1. cubic MgPdAs (space group F-43m): LDA shear modulus 26 GPa, Young's modulus 72 GPa
2. orthorhombic Cu3SiAsSe3 (space group Pmn21): r²SCAN shear modulus 24 GPa, Young's modulus 64 GPa
3. trigonal NiPtPb2 (space group P-3m1): r²SCAN shear modulus 40 GPa, Young's modulus 105 GPa
4. monoclinic HfTaONSe2 (space group P21): r2SCAN+rVV10 shear modulus 67 GPa, Young's modulus 177 GPa
5. monoclinic MgV2F6 (space group C2/m): r²SCAN shear modulus 21 GPa, Young's modulus 57 GPa
6. Be2GeO4 (space group Pnma): r²SCAN shear modulus 84 GPa, Young's modulus 211 GPa
7. orthorhombic Ti3O2N2 (space group Cmmm): r²SCAN shear modulus 148 GPa, Young's modulus 360 GPa
8. In11S16 (space group C2/m): PBEsol shear modulus 23 GPa, Young's modulus 60 GPa
9. rhombohedral Ho2Mg3Ga6Al9 (space group R-3m): r²SCAN shear modulus 43 GPa, Young's modulus 107 GPa
10. monoclinic V2O5 (space group P21/m), ISPIN = 1: r2SCAN+U+rVV10 shear modulus 29.4 GPa, Young's modulus 74.6 GPa
11. CuAu3Ga3AlTe8 (space group P-4): r²SCAN shear modulus 22 GPa, Young's modulus 59 GPa
12. tetragonal La2Ge (space group I4/mmm): r²SCAN shear modulus 28 GPa, Young's modulus 71 GPa
13. rhombohedral CuBeCoO3 (space group R3m): r2SCAN+U shear modulus 92 GPa, Young's modulus 241 GPa
14. monoclinic Tm3Ni2TaO9 (space group P21/c): r2SCAN+U shear modulus 88 GPa, Young's modulus 227 GPa
15. tetragonal Y3InN4 (space group I4/mmm): r²SCAN shear modulus 113 GPa, Young's modulus 277 GPa
16. orthorhombic MnB4 (space group Immm): r²SCAN shear modulus 257 GPa, Young's modulus 593 GPa
17. FeSbO4 (space group I41md): r2SCAN+U shear modulus 103 GPa, Young's modulus 265 GPa
18. hexagonal Mg2TiB6 (space group P6/mmm): r²SCAN shear modulus 154 GPa, Young's modulus 359 GPa
19. Lu3Sc2Al3O12 garnet: r²SCAN shear modulus 92 GPa, Young's modulus 235 GPa
20. tetragonal NiGaAlO4 (space group P4122): r2SCAN+U+rVV10 shear modulus 106 GPa, Young's modulus 276 GPa
21. monoclinic Na2AgSb2 (space group C2/m): r2SCAN+rVV10 shear modulus 15 GPa, Young's modulus 40 GPa
22. hexagonal Sc2TaReC4 (space group P63/mmc): r²SCAN shear modulus 187 GPa, Young's modulus 454 GPa
23. tetragonal DyCu2Ge2 (space group I4/mmm): r²SCAN shear modulus 62 GPa, Young's modulus 157 GPa
24. tetragonal BeGa2O4 (space group I-4): r²SCAN shear modulus 58 GPa, Young's modulus 151 GPa
25. cubic Hf3Ni3Sb4 (space group I-43d): r²SCAN shear modulus 71 GPa, Young's modulus 181 GPa
26. CuV3O8 (space group P-1): PBEsol shear modulus 28 GPa, Young's modulus 74 GPa
27. Y3Se4 (space group Cmmm): r2SCAN+rVV10 shear modulus 39 GPa, Young's modulus 97 GPa
28. monoclinic Y2TiNb3N8 (space group Cm): r²SCAN shear modulus 150 GPa, Young's modulus 372 GPa
29. monoclinic LiVS2 (space group C2/m): r2SCAN+rVV10 shear modulus 50 GPa, Young's modulus 121 GPa
30. trigonal ZnGeTeO6 (space group P312): r²SCAN shear modulus 67 GPa, Young's modulus 175 GPa
31. monoclinic Pd2Al2O7 (space group C2/m): r²SCAN shear modulus 49 GPa, Young's modulus 124 GPa
32. hexagonal HfS (space group P63/mmc): r²SCAN shear modulus 83 GPa, Young's modulus 209 GPa